Cs<sub>2</sub>AgBiI<sub>6</sub> in I4/m
functional: r2SCAN+rVV10
density: 5.21 g/cm3
energy relative to competing phases: 9 meV/atom
cohesive energy: 2.60 eV per atom